Zr<sub>2</sub>IrNi<sub>3</sub>Si<sub>4</sub> [No. 115]
functional: TPSS
remark: doubtful: it includes the strain energy of another functional's geometry
enthalpy of formation: -0.9 eV/atom

WGa8 [I4/mmm]
functional: r2SCAN
enthalpy of formation: 0.2 eV/atom

HfZr<sub>2</sub>SiO<sub>8</sub> [No. 59]
functional: GAM
remark: doubtful: it includes the strain energy of another functional's geometry
enthalpy of formation: -2.7 eV/atom

PtSnMoTe<sub>6</sub> [No. 156]
functional: r2SCAN+rVV10
enthalpy of formation: -0.2 eV/atom

YPtP [No. 187]
functional: r2SCAN
enthalpy of formation: -1.5 eV/atom

ordered TiGa<sub>0.75</sub>Al<sub>0.25</sub> [No. 25]
functional: MS-B86bl
enthalpy of formation: -0.5 eV/atom

PbPr2Sc2O7 [I4/mmm]
functional: MACE-MPA-0 (machine-learned potential)
enthalpy of formation: -3.1 eV/atom

AlB5N4P2 [P-6m2]
functional: r2SCAN+rVV10
remark: doubtful
enthalpy of formation: -0.1 eV/atom

Cs<sub>2</sub>AuP [No. 63]
functional: SG4
enthalpy of formation: -0.4 eV/atom

TiNi<sub>2</sub>Pd<sub>2</sub>Cu<sub>3</sub> [No. 99]
functional: r2SCAN-L
remark: doubtful: it includes the strain energy of another functional's geometry
enthalpy of formation: -0.2 eV/atom

YMn2O6 [#162]
functional: PBEsol
enthalpy of formation: -2.3 eV/atom

ordered Sn<sub>1.5</sub>Si<sub>2.5</sub>Pb<sub>3</sub> [No. 160]
functional: LDA
remark: doubtful: it includes the strain energy of another functional's geometry
enthalpy of formation: 0.4 eV/atom

ordered RhPSe<sub>0.75</sub>S<sub>0.25</sub> [No. 146]
functional: HSE06
enthalpy of formation: -0.9 eV/atom

MnPdGa<sub>2</sub> [No. 123]
functional: PBEsol
remark: not the ground state
enthalpy of formation: -0.4 eV/atom

CaAu2Al [P63/mmc]
functional: HSE06
remark: doubtful: it includes the strain energy of another functional's geometry
enthalpy of formation: -0.6 eV/atom

ScSiNO<sub>2</sub> [No. 74]
functional: HSE06
enthalpy of formation: -2.4 eV/atom

BiTaO<sub>4</sub> (bismuth orthotantalate) [No. 141]
functional: LAK
enthalpy of formation: -2.4 eV/atom

Fe<sub>5</sub>Ge<sub>2</sub>Si [No. 69]
functional: HSE06
remark: not the ground state; doubtful: it includes the strain energy of another functional's geometry
enthalpy of formation: 0.4 eV/atom

Fe<sub>4</sub>N<sub>3</sub> [No. 139]
functional: PBEsol
remark: doubtful
enthalpy of formation: 0.0 eV/atom

Rh<sub>2</sub>NiCu<sub>2</sub>Al<sub>5</sub> [No. 8]
functional: r2SCAN+rVV10
enthalpy of formation: -0.6 eV/atom

ordered Mg<sub>0.25</sub>Cd<sub>0.75</sub>Po [No. 215]
functional: LAK
remark: doubtful: it includes the strain energy of another functional's geometry
enthalpy of formation: -0.5 eV/atom

MgCd3Se3Te [Amm2]
functional: r2SCAN-L
enthalpy of formation: -0.8 eV/atom

ordered Hg<sub>0.5</sub>Mg<sub>0.5</sub>S<sub>0.75</sub>Te<sub>0.25</sub> [No. 99]
functional: r2SCAN-L
remark: doubtful: it includes the strain energy of another functional's geometry
enthalpy of formation: -0.7 eV/atom

Fe<sub>3</sub>Ni [No. 65]
functional: HSE06
remark: doubtful: it includes the strain energy of another functional's geometry
enthalpy of formation: 0.0 eV/atom